DFT results

trigonal CaF₆MgSn (#149) by DFT (r2SCAN) => tin 5s occupation number per atom 1.9, centroid of the occupied Sn 5s PDOS (E_VBM = 0) -3.04 eV, tin 5p occupation number per atom 0.7, centroid of the occupied Sn 5p PDOS (E_VBM = 0) -4.40 eV, fluorine 2p occupation number per atom 5.8, centroid of the occupied F 2p PDOS (E_VBM = 0) -3.64 eV
La2Pd2GeAs (P-6m2) by DFT (r2SCAN) => arsenic 4p occupation number per atom 3.8, occupied As 4p band center relative to the Fermi level -2.86 eV
Aurivillius-phase BaBi₂Nb₂O₉ by DFT (r2SCAN) => niobium 4d occupation number per atom 2.5, centroid of the occupied Nb 4d PDOS (E_VBM = 0) -3.83 eV, oxygen 2p occupation number per atom 5.0, centroid of the occupied O 2p PDOS (E_VBM = 0) -2.52 eV
monoclinic Br₆K₂NaTl (#14) by r2SCAN+rVV10 => potassium 3p occupation number per atom 6.0, centroid of the occupied K 3p PDOS (E_VBM = 0) -11.53 eV, thallium 6s occupation number per atom 1.1, centroid of the occupied Tl 6s PDOS (E_VBM = 0) -5.26 eV, thallium 6p occupation number per atom 1.4, bromine 4p occupation number per atom 5.5
monoclinic As₂GeSSc₄ (#10) by DFT (r2SCAN) => scandium 3d occupation number per atom 1.8, occupied Sc 3d band center relative to the Fermi level -2.54 eV, germanium 4s occupation number per atom 1.5, occupied Ge 4s band center relative to the Fermi level -8.22 eV, germanium 4p occupation number per atom 3.3, occupied Ge 4p band center relative to the Fermi level -1.68 eV
ScMnPd14 (P4/mmm) by DFT (r2SCAN) => scandium 3d occupation number per atom 1.7, occupied Sc 3d band center relative to the Fermi level -2.79 eV, manganese 3d occupation number per atom 5.4, occupied Mn 3d band center relative to the Fermi level -2.94 eV, palladium 4d occupation number per atom 9.3, occupied Pd 4d band center relative to the Fermi level -2.57 eV
tetragonal AcNaO₈W₂ (#82) by DFT (r2SCAN) => actinium 6d occupation number per atom 1.0, centroid of the occupied Ac 6d PDOS (E_VBM = 0) -2.80 eV, actinium 5f occupation number per atom 0.4, centroid of the occupied Ac 5f PDOS (E_VBM = 0) -2.09 eV, tungsten 5d occupation number per atom 3.2, centroid of the occupied W 5d PDOS (E_VBM = 0) -3.46 eV
orthorhombic Ni₁₀P₆Sr (#62) by DFT (r2SCAN) => nickel 3d occupation number per atom 8.9, occupied Ni 3d band center relative to the Fermi level -2.55 eV, phosphorus 3p occupation number per atom 3.9, occupied P 3p band center relative to the Fermi level -5.12 eV